Computed values

trigonal SrPbCd2O2S2 (space group #156) / HSE03 / calculated direct band gap: 2.689 eV
hexagonal Au3Ni (space group #194) / r2SCAN meta-GGA / electron-phonon resistivity at 300 K: 6 uOhm cm